## ordered In0.8Al0.2As0.2Sb0.8 (100) (space group #44), d_slab = 9.0 Å
vdW-DF2 results
electron affinity (EA): 4.37 eV

## Tl2HfSe3 (space group #11)
DFT-HSE06 results
remark: doubtful
CBM effective mass: 0.45 m_0

## In2S2Se (space group R-3m), sheet, 1 layer
HSE06+D3 results
calculated band gap: 1.41 eV

## Ti4SnPN2 (11-20) (space group #187), d_slab = 6.2 Å
DFT-r2SCAN results
WF: 3.79 eV